Computed values

## MnZr(AsO₄)₂ (space group I-4m2), T/K = 300
r2SCAN+U results
frequency at 50% cumulative lattice thermal conductivity: 81 cm^-1
frequency at 90% cumulative lattice thermal conductivity: 201 cm^-1

## SrCrTeO₆ (space group P312)
r2SCAN results
average phonon frequency of the Sr atoms: 124 cm^-1
average phonon frequency of the Cr atoms: 339 cm^-1
average phonon frequency of the Te atoms: 245 cm^-1
average phonon frequency of the O atoms: 459 cm^-1

## BaBiO₂I (space group Cmcm), electron transport
HSE06 with spin–orbit coupling results
Seebeck coefficient at 300 K and a carrier concentration of 1e+18 cm⁻³: -592 μV K⁻¹
Seebeck coefficient at 300 K and a carrier concentration of 1e+19 cm⁻³: -394 μV K⁻¹
Seebeck coefficient at 300 K and a carrier concentration of 1e+20 cm⁻³: -201 μV K⁻¹
Seebeck coefficient at 300 K and a carrier concentration of 1e+21 cm⁻³: -53 μV K⁻¹

## 4H-aluminum nitride (space group P6₃mc), electron transport
r2SCAN with spin–orbit coupling results
Seebeck coefficient at 900 K and a carrier concentration of 1e+18 cm⁻³: -635 μV K⁻¹
Seebeck coefficient at 900 K and a carrier concentration of 1e+19 cm⁻³: -438 μV K⁻¹
Seebeck coefficient at 900 K and a carrier concentration of 1e+20 cm⁻³: -246 μV K⁻¹
Seebeck coefficient at 900 K and a carrier concentration of 1e+21 cm⁻³: -96 μV K⁻¹